{"compound": "Ga₂MnO₂Ru₃Zr₆", "space_group": "R-3m, No. 166", "method": "r²SCAN", "incompressibility [GPa]": 173}
{"compound": "Mg₂O₈Ti₃", "space_group": "P6₃mc, No. 186", "method": "r²SCAN", "incompressibility [GPa]": 153}
{"compound": "Mo3O8", "space_group": "C2/m", "method": "r2SCAN+U", "incompressibility [GPa]": 25}
{"compound": "AuBa₅Sb₃", "space_group": "P6₃/mcm, No. 193", "method": "r²SCAN", "incompressibility [GPa]": 30}
{"compound": "GaN₅NaScZr₂", "space_group": "P3m1, No. 156", "method": "r²SCAN", "incompressibility [GPa]": 155}
{"compound": "CuGe₄Pt₃", "space_group": "Pm, No. 6", "method": "r2SCAN+rVV10", "incompressibility [GPa]": 145}
{"compound": "Tl2Sb4S", "space_group": "P-3m1", "method": "r2SCAN+rVV10", "incompressibility [GPa]": 26}
{"compound": "Mg₃MoN₄", "space_group": "C2/m, No. 12", "method": "r²SCAN", "incompressibility [GPa]": 191}
{"compound": "BiCdGaSe", "space_group": "R3m, No. 160", "method": "r2SCAN+D4", "incompressibility [GPa]": 47}
{"compound": "AsFe₄GeLa₈N₁₂P₂Ti₄", "space_group": "Pmm2, No. 25", "method": "r²SCAN", "incompressibility [GPa]": 113}
{"compound": "Co₃Rh₅", "space_group": "Amm2, No. 38", "method": "r²SCAN", "incompressibility [GPa]": 245}
{"compound": "V2AsO6", "space_group": "Pc", "method": "r2SCAN+U", "incompressibility [GPa]": 242}
{"compound": "Ge₃Sb₂Se₃", "space_group": "Pm-3m, No. 221", "method": "r2SCAN+D4", "incompressibility [GPa]": 60}
{"compound": "Sc2Mn3Fe", "space_group": "Cmcm", "method": "r²SCAN", "incompressibility [GPa]": 76}
{"compound": "Co₃Fe₃Rh₂", "space_group": "R-3m, No. 166", "method": "r²SCAN", "incompressibility [GPa]": 203}
{"compound": "GeMn₄Se₂", "space_group": "I4/mmm, No. 139", "method": "r²SCAN", "incompressibility [GPa]": 22}